{"compound": "regular Si-O bond near the interface of nitrided SiO2 on Si(001)", "system": "0.9 Å into the amorphous SiO2 from interface 1, total charge 0, reaction: among the atoms of Si-O + H2, a step that breaks H-H and forms Si-H and O-H", "method": "RPBE", "remark": "one path at one site in one model; not checked against measurements", "ΔE_rxn [eV]": 2.38}
{"compound": "Cl at the Σ5 (001) twist grain boundary in fcc Cu", "system": "0.64 nm² per solute atom", "method": "DFT (PBEsol)", "remark": "only its sign in r2SCAN was checked against measurements", "Δ(2γ_int) per solute atom in the Rice-Wang model, solute in the as-cleaved position (negative = embrittling) [eV]": -2.55}
{"compound": "adsorbate layer of CN on RuAl(100) with Al termination", "system": "periodic surface cell of 1.07 square nanometres", "method": "rev-vdW-DF2", "remark": "the surface itself rearranges; may be far too high, as forms that rebuild the surface were set aside", "WF at 10.2 per nm² [eV]": 7.17, "average Bader charge per adsorbate at a coverage of 10.2 nm⁻² [e]": -1.08}
{"compound": "gaseous AlI", "system": "name: aluminium monoiodide", "method": "B2GP-PLYP-D3(BJ)//ωB97X-D3(BJ)", "first vertical ionization energy [eV]": 8.64, "adiabatic ionization potential [eV]": 8.62}
{"compound": "I41/amd TiO2 (anatase) as a freestanding (110) slab 6 cation layers thick", "system": "bare surfaces", "method": "one-shot HSE06 on r²SCAN+rVV10 orbitals and geometries", "remark": "not checked against measurements; one-shot gaps come out too wide in this compound; the k-mesh can miss a band edge", "E_vac − E_CBM averaged over both faces [eV]": 3.39, "theoretical electronic band gap (counting any surface states) [eV]": 4.69}
{"compound": "beta-trisilicon tetranitride", "system": "carbon on the nitrogen site (C_N), N site with 3 Si ligands, mean bond length 1.73 Å, net spin moment 1 μB when the charge is 0 and 0 μB when it is -1, metastable geometry at charge -1", "method": "HISS", "remark": "such values missed their lab check", "vertical emission energy for recombination of a conduction band electron with the defect in charge state 0 [eV]": 2.64, "vertical photoionisation energy for electron release from charge state -1 [eV]": 4.45, "vertical emission energy for radiative hole capture at charge state -1 [eV]": 2.18, "vertical excitation energy from the VBM to the defect level, initial charge state 0 [eV]": 3.99}
{"compound": "V_O in low-density a-InGaZnO4 (4.75 g/cm³)", "system": "168-atom model no. 1", "method": "HISS", "remark": "a learned potential made the glass; not checked against measurements", "energy of the conduction band minimum relative to the (+2/0) transition level, between each charge state's most favourable site [eV]": 0.61}
{"compound": "reaction TaOF2(g) + e⁻ → TaF2⁻(g) + O(g)", "method": "CCSD(T)//ωB97X-D3(BJ)", "remark": "not checked against measurements; a ground state's spin is unsure", "minimum energy thermochemically required for the reaction at 0 K [eV]": 6.56}
{"compound": "amorphous Ga-Zn oxide (Ga:Zn = 2:1)", "system": "hydroxyl's O at interstitial H (charge -1; with two electrons trapped on metals)", "method": "r²SCAN ΔSCF", "remark": "a learned potential made the glass; without the cell's charged background, about 0.2 eV higher per unit of positive charge; most sites include a lasting rearrangement of the glass; most sites are probably less stable than at charge +1", "O 1s core-level shift (CLS) averaged over 6 sites and referenced to the mean O binding energy in the defect-free film [eV]": 1.04, "shift in O 1s core-electron binding energy (ΔCEBE) from the O average of the film without defects, minimum of 6 sites [eV]": 0.54, "O 1s BE shift vs. the defect-free film's O mean (highest of 6 sites) [eV]": 1.53}
{"compound": "pristine rhodium (111) substrate", "system": "surface Rh atom (bonded to 9 Rh, and to N of the adsorbate; 0.1 Å above the adsorbate-free surface's top heavy atom) beside intact adsorbed MeNH2, at a coverage of 1.01/nm²", "method": "RPBE ΔSCF on r²SCAN+rVV10 geometries", "remark": "its lab check passed, but had no case like this", "Rh 3d5/2 BE (vs. EF, one-point calibration to experiment) [eV]": 307.16, "Rh 3d5/2 chemical shift referenced to the substrate's own Rh 3d5/2 line [eV]": -0.06}
{"compound": "Ga0.75Sc0.25N in the NaCl (B1) structure containing 33.3% aluminum on the metal sites", "system": "zero stress, one Ga20Al16Sc12N48 special quasirandom structure (SQS)", "method": "r²SCAN+rVV10", "mean net Bader charge of Al [e]": 2.52, "mean net Bader charge of Sc [e]": 1.91, "mean net Bader charge of Ga [e]": 1.73, "mean net Bader charge of N [e]": -2.04}
{"compound": "4H-SiC", "space_group": "P63mc", "system": "vacancy of C, 4H polytype, charge +1, spin 1/2, on the quasi-cubic site of C, about Cs symmetry, nucleus: Si with 4 C at 1.88 to 1.89 Å, 5.1 Å from the atom with the most spin", "method": "r²SCAN on HSE06 geometries", "remark": "the isotropic part lacks core polarization", "isotropic ²⁹Si hyperfine parameter A_iso [MHz]": -16.0, "silicon-29 dipolar hyperfine coupling constant (A∥ − A_iso)/2 [MHz]": -1.02}
{"compound": "polar orthorhombic (Pca21) ZrO2 with Sc on 3.12% of the cation sites and Nb on 3.12% of the cation sites", "system": "0 GPa, Zr30ScNbO64 quasirandom supercell, single configuration, single domain, 1-axis on the long axis, 3-axis on the polarization vector as defined from cubic fluorite", "method": "r²SCAN+rVV10", "clamped-ion e33 [C/m²]": 0.66, "e33^int [C/m²]": -2.33, "C33 at fixed internal atomic coordinates [GPa]": 424}
{"compound": "In-Ga-Zn oxide (amorphous, 2:1:1 metal atomic ratio)", "system": "O atom (bonded to 3 In and 1 Ga; 3.09 Å from the defect) at interstitial H (charge +1; as a hydroxyl; nearest metals In at 2.6 Å, In at 2.7 Å, In at 2.7 Å, Zn at 2.8 Å and Ga at 3.2 Å)", "method": "HSE06 on r²SCAN geometries", "remark": "such values missed their lab check; a learned potential made the glass", "¹⁷O QCC (C_Q) [MHz]": 3.62}
{"compound": "a (110) superlattice of rutile TiO2 and HfO2", "system": "1 and 3 cation planes in turn, stress-free, space group Pm, the ideal rutile cell's axes a ≤ b", "method": "PBEsol on r²SCAN+rVV10 geometries", "remark": "this method missed its lab check", "optical relative permittivity parallel to a": 4.93, "high-frequency dielectric constant along b": 4.93, "ε∞ (E ∥ c)": 5.54}
{"compound": "clean (2×2)-reconstructed GaN(0001) with gallium adatoms", "system": "neutral Ca atom on Ga's site, 1.05 nm² simulation cell", "method": "rev-vdW-DF2//r²SCAN+rVV10", "remark": "r2SCAN+rVV10 missed its lab check; includes a rearrangement of the surface; the polar slab has an unscreened field", "segregation energy from the fifth atomic layer to the top atomic layer (a site that bears an adatom) (negative if favourable) [eV]": -1.38, "segregation energy from the fifth atomic layer to the top atomic layer (a threefold site) (negative if favourable) [eV]": -1.85, "third-atomic-layer segregation energy referenced to the fifth atomic layer (negative if exothermic) [eV]": -0.14}
{"compound": "EtSH adsorbed on bare α-Al2O3(0001)", "system": "undissociated, 0.73 molecules/nm²", "method": "r²SCAN+rVV10", "shortest S_ads–Al_surf bond distance [Å]": 2.42, "maximum adsorption-induced S–C bond length change [Å]": 0.020}
{"compound": "H-transfer step from adsorbed NHNH to the W(110) surface, NHNH* → NHN* + H*", "method": "optB88-vdW//rev-vdW-DF2", "remark": "not checked against measurements", "surface reaction energy ΔE, each adsorbate in its own cell [eV]": -0.45}
{"compound": "pair of neutral Sb and Cs atoms in vacuum", "system": "lowest-energy state found, zero impact parameter, as a function of c.m. collision energy", "method": "scalar-relativistic Hartree-Fock", "remark": "not checked against measurements", "minimum approach distance at an energy of 1000 eV [Å]": 0.752, "minimum approach distance at an energy of 3000 eV [Å]": 0.537}
{"compound": "H-terminated Si(111) (one H per top Si atom) with 0.9 H per nm² replaced by Br", "system": "in-plane supercell area: 1.15 nm2", "method": "HSE06//r²SCAN+rVV10", "remark": "r2SCAN+rVV10 missed its lab check on level shifts", "surface-modification-induced change in vacuum level relative to the electrostatic potential at the slab center [eV]": 0.21}
{"compound": "amorphous HfO2 surface bearing 6.7 OH groups per nm²", "system": "SnCl4 adsorbed, 1.19 nm² periodic slab model", "method": "r²SCAN+rVV10", "remark": "one patch of a glass that a learned potential made", "μ_cell(after adsorption) − μ_cell(before adsorption), positive for the positive end outward [e Å]": -0.91, "shift in the adsorption energy due to zero-point vibrations [eV]": 0.06, "harmonic adsorption entropy at 250 °C and 1 bar [J/(mol K)]": -191}
{"compound": "polar orthorhombic Hf0.5Zr0.5O2(111) thin film (space group Pca2_1) with chromium (111) top and bottom electrodes shorted together", "system": "6 cation planes thick, ordered alloy, bcc Cr strained to fit the film, abrupt single-domain model, polarization counted from cubic fluorite, at the interface that the polarization points away from", "method": "r²SCAN+rVV10", "remark": "not checked against measurements; the electrode is strained by up to 6.0%", "N_contacts/A for Zr(film)–Cr(electrode) [per nm²]": 13.3, "shortest Zr(film)–Cr(electrode) distance [Å]": 2.85, "mean contact distance between the film's zirconium and the electrode's chromium atoms [Å]": 3.18}
{"compound": "BCl on B-precovered Mo(110) (23.2 B/nm²)", "system": "periodic surface cell of 1.12 square nanometres", "method": "r²SCAN+rVV10//rev-vdW-DF2", "remark": "the same calculation in rev-vdW-DF2 missed its lab check on clean surfaces", "energy of formation from BH3(g), HCl(g) and H2(g) [eV]": -2.66, "ΔE_ads relative to the clean surface (positive = weaker adsorption) [eV]": -0.15}
{"compound": "Te-doped Si (Fd-3m, 7.7×10²⁰ cm⁻³, 1.56 at.% substitutional Te)", "system": "neutral dopants in a periodic supercell, lattice constants fixed at the undoped r2SCAN values, -43m site symmetry", "method": "r2SCAN meta-GGA", "remark": "not checked against measurements", "average first-shell distance around tellurium [Å]": 2.643, "off-centre displacement of tellurium [Å]": 0.00, "⟨dNN⟩ of the replaced atom in the pure host [Å]": 2.357}
{"compound": "CH3CN adsorbed on the Al/Co-terminated CoAl(110) surface", "method": "rev-vdW-DF2", "remark": "this method missed its lab check on binding energies", "Gibbs free energy change on adsorption (harmonic) at 200 °C and 10 Pa [eV]": -0.88, "Gibbs free energy change on adsorption (harmonic) at 300 °C and 10 Pa [eV]": -0.62, "Gibbs free energy change on adsorption (harmonic) at 400 °C and 10 Pa [eV]": -0.36}
{"compound": "2H-tungsten(IV) selenide", "system": "selenium vacancy neighboring phosphorus on the selenium site (V_Se–P_Se), 2H polytype, at the measured lattice, charge 0, C3v symmetry, local vibrational mode: the highest of 2", "method": "RPBE", "ω_harm [cm^-1]": 380}
{"compound": "Zr5Si4", "space_group": "P41212", "method": "rev-vdW-DF2", "atomic volume [Å3/atom]": 18.4}
{"compound": "gaseous W(iBu)F5", "method": "PBE0-D3(BJ)", "W-C internuclear separation (center-ligand) [Å]": 2.106, "W-F internuclear separation (center-ligand) [Å]": 1.844, "IAO charge on the central W [e]": 2.31, "QTAIM atomic charge q(W) at the central atom [e]": 3.23}
{"compound": "interstitial O near the a-HfO2/a-InGaZn4O7 interface", "system": "in amorphous HfO2, 4.3 Å away from interface 1, relaxed coordination 2 × Hf + 1 × O in charge state +2 and 3 × Hf in charge state -2", "method": "HISS", "remark": "one site in one model; not converged with the cell's size; the same calculation in HSE06 missed its lab check", "ε(+2/+1) − E_VBM, a-InGaZn4O7 [eV]": 1.19, "ε(+1/0) − E_VBM, a-InGaZn4O7 [eV]": 1.65}
{"compound": "unsupported 2-cation-layer Hf0.5Zr0.5O2 (001) slab cleaved from the centrosymmetric orthorhombic Pbcn phase", "system": "indices in the a, b, c = 5.0, 5.7, 5.2 Å setting, Hf/Zr alternating plane by plane, adsorbate-free", "method": "PBEsol on r²SCAN+rVV10 geometries", "remark": "not checked against measurements", "parent-crystal ΔE vs. bulk monoclinic (P21/c) [meV per cation]": 146.6}
{"compound": "MeSO3H adsorbed on α-cristobalite SiO2(101) with 4.9 single silanols per nm²", "system": "undissociated, 0.61 molecules/nm²", "method": "r²SCAN+rVV10", "shortest O-H···O hydrogen bond length, from the adsorbate's H to the acceptor [Å]": 1.61, "maximum adsorption-induced S–O bond length change [Å]": -0.049, "maximum adsorption-induced O–H bond length change [Å]": 0.036}
{"compound": "a 3-atom Pt cluster on bare AlN(10-10)", "system": "lowest flat-lying form", "method": "r²SCAN+rVV10", "minimum Pt–Pt distance within the cluster [Å]": 2.59, "nearest-neighbor distance to a surface N atom [Å]": 2.05, "qB(cluster) [e]": -1.15, "net spin magnetisation of the cluster by Hirshfeld partitioning [μB]": 1.5, "cluster adhesion energy referenced to the unrelaxed gas-phase cluster in its supported shape (positive means bound) [eV]": 8.72}